Simulation summary

Compound & Space group & System & Method & Remark & Result \\
\hline
chalcopyrite copper aluminium ditelluride & - & - & r2SCAN meta-GGA & - & square root of the 1D mean-square displacement of Al at 0 K 5.4 pm; square root of the 1D mean-square displacement of Al at 300 K 10.4 pm; square root of the 1D mean-square displacement of Cu at 0 K 5.2 pm; square root of the 1D mean-square displacement of Cu at 300 K 12.7 pm; square root of the 1D mean-square displacement of Te at 0 K 3.9 pm; square root of the 1D mean-square displacement of Te at 300 K 9.9 pm \\
SrCu2F8 & I422 & - & r2SCAN + spin-orbit coupling & The holes are so heavy that they may hop rather than move in bands, which the calculation assumes & 900 K intrinsic carrier concentration 4e+16 cm^-3 \\
TaAlMg$_{2}$N$_{4}$ & Pmn2$_{1}$ & T = 300 K & r2SCAN meta-GGA & - & 50% thermal conductivity accumulation frequency 67 cm-1; 90% thermal conductivity accumulation frequency 148 cm-1 \\
SnCdSbP & I2$_{1}$2$_{1}$2$_{1}$ & T = 600 K & r2SCAN+rVV10 & - & wavenumber below which modes carry 50% of the heat in a polycrystal with 100 nm grains 35 cm-1; wavenumber below which modes carry 90% of the heat in a polycrystal with 100 nm grains 97 cm-1 \\